r2SCAN shifted to the HSE06 gap gives SnHfMg2O6 (R3) a refractive index at 589 nm (across c) of 1.92 and a refractive index at 589 nm (along c) of 1.89.

r2SCAN+rVV10 shifted to the HSE06 gap gives C15H19BBr2Fe (P-1) a refractive index at 589 nm (at 33° from c) of 1.78, a refractive index at 589 nm (at 39° from b) of 1.80 and a refractive index at 589 nm (at 16° from a) of 1.90.